ordered Cd0.5Zn0.5Te (space group R3m, No. 160) | PBE+D3(BJ) | mean atomic volume 31.9 Å^3/atom
Fe3Ni (space group Fm-3m) | PBEsol | compression modulus 204 GPa
MoAl2(0 1 0) surface (space group Cmmm, No. 65), 6.1 Å slab | PBE | work function 4.28 eV
YScN2 (space group P-1, No. 2), neutral scandium on the yttrium site (Sc_Y) (site 2 of 2), 24-atom supercell | LDA | average outward displacement of the defect's nearest neighbors -0.058 angstrom | maximum atomic displacement in the host lattice 0.061 angstrom
CaAl2CGe (space group P3m1), neutral Al vacancy (4-fold site), 30-atom cell, from the pure elements | MACE-MPA-0 (machine-learned potential) (remark: doubtful: it relaxed to a cell whose proportions differ from the given one's by over 8%) | formation enthalpy 0.75 eV
BiSbTe3 (space group P2/m, No. 10) | PBE+D3(BJ) (remark: doubtful: the gap is so narrow that the bands may be crossed or inverted) | calculated E_gap 0.07 eV
Ge2SiC3 (space group Cm), (010) surface, 9.6 Å film | LDA | electron affinity 4.55 eV
Al4As2PSb (space group Pm, No. 6), neutral phosphorus vacancy (V_P), relative to the pure elements, supercell of 32 atoms | PBE | formation enthalpy 4.00 eV
ordered GaP0.5As0.5(1 0 0) surface (space group Pmn21, No. 31), 7.9 Å slab | r²SCAN (remark: doubtful: it includes the strain energy of another functional's geometry) | surface energy 0.79 J/m²
BiSbSe2Te, sheet | PBEsol | ionization potential (IP) 5.59 eV
MgSiN2(11-20) surface (space group R-3m, No. 166), 8.5 Å slab | HSE06@PBE | ionization potential (IP) 5.54 eV
ordered Mg0.5Zn0.5O (space group P4/mmm, No. 123) | PBEsol+D3 | calculated E_gap 1.64 eV; vs expt.: Mg0.5Zn0.5O (alloy): band gap = 4.5 eV (film)